{"formula": "bare Cu(111)", "case": "ordered monolayer of the thiol C6H5F9S (R-SH → RS* + ½ H2, R = 1H,1H,2H,2H-perfluorohexyl), 2.6 molecules per nm², 1 per cell", "xc": "r2SCAN+rVV10 on rev-vdW-DF2 geometries", "remark": "not checked against measurements", "bare-substrate work function [eV]": 4.97}